{"compound": "Mg2GeHfO6", "space_group": "#146", "method": "HSEsol", "computed widest band gap in the vicinity of the Fermi level [eV]": 5.796, "computed E_LUMO − E_HOMO [eV]": 5.796}
{"compound": "GeSi9", "space_group": "#82", "method": "PBE0@PBE", "computed widest band gap in the vicinity of the Fermi level [eV]": 1.713, "computed E_LUMO − E_HOMO [eV]": 1.713}
{"compound": "orthorhombic tridymite (silicon(IV) oxide)", "space_group": "#20", "system": "neutral Si vacancy defect, 36 atoms/cell", "method": "DFT-PBEsol", "computed widest band gap in the vicinity of the Fermi level [eV]": 2.362, "computed E_LUMO − E_HOMO [eV]": 0.501, "expt.": "undoped SiO2 (amorphous, fused silica): band gap 9.0 eV (298 K)"}
{"compound": "Cd2SeTe", "space_group": "#160", "system": "S substituting for Se, site fraction 1/7", "method": "vdW-DF-cx", "computed widest band gap in the vicinity of the Fermi level [eV]": 0.204, "computed E_LUMO − E_HOMO [eV]": 0.204}